compound	space group	theory	result
tetragonal Ag4Au4Te	I4/mmm	r²SCAN	absorptive part of the interband relative permittivity at 3 eV 8.0; absorptive part of the interband relative permittivity at 5 eV 5.4
triclinic Fe2MgO6Sb	P1	r2SCAN+U	effective hole mass along a direction 19 degrees from the crystallographic b axis 11 mₑ; mh* at 20° from [10−1] 15 mₑ
ZnZrTe2	Amm2	r²SCAN	principal EFG component Vzz at the Zn site 1.85 ×10²¹ V/m²; EFG asymmetry (Zn) 0.77; Zn quadrupolar coupling magnitude 5.46 MHz; highest pure quadrupole resonance frequency of zinc 1.50 MHz; principal EFG component Vzz at the Zr site 2.90 ×10²¹ V/m²; EFG asymmetry (Zr) 0.74
Na2PbNpF8	Pmmm	r2SCAN+U	net magnetization 0.20 T
orthorhombic Al4Ca3Cu	Pmmn	r²SCAN	hyperbolic window width 0.23 eV; mean imaginary part of the interband dielectric function from 800 to 2500 nm 28
rhombohedral AlS3Y	R-3	r²SCAN	first-order pressure coefficient of the electronic gap -7.5 meV/GPa; theoretical bandgap volume deformation potential αV 0.65 eV; theoretical slope of the minimum direct gap vs. ln(V/V0) -0.35 eV; bulk modulus (K) 87.4 GPa
orthorhombic CuLaS2SrTe	Cmcm	r2SCAN with spin–orbit coupling	r2SCAN+SOC band gap 1.22 eV
tetragonal MgS4SiTl2	I-42m	r²SCAN	basal-plane hole effective mass 0.62 mₑ; effective hole mass along the crystallographic c axis 1.9 mₑ
monoclinic ZnC2H6	P2_1/c	r2SCAN+rVV10 shifted to the HSE06 gap	direct absorption edge (α = 1 μm⁻¹) 5.67 eV; theoretical blueshift of the absorption onset from the bandgap 0.20 eV; direct absorption edge (α = 10 μm⁻¹) 5.84 eV; 589 nm absorption coefficient due to k-conserving transitions 0.00 per μm; ideal solar cell efficiency for a 0.5 μm thick absorber with direct absorption only 0.0 %
tetragonal Mg3Zr	P4/mmm	r²SCAN	electronic density of states at the Fermi level N(EF) 0.52 per eV per atom
trigonal Mn8TaTi3	P3m1	r²SCAN	dNN(Mn–Mn) 2.41 angstrom; dNN(Ti–Ti) 2.85 angstrom; minimum titanium–tantalum bond distance d_min 2.87 angstrom
tetragonal Al2Au2CuSc2Zn	P-4m2	r²SCAN	electronic density of states at the Fermi level N(EF) 0.21 per eV per atom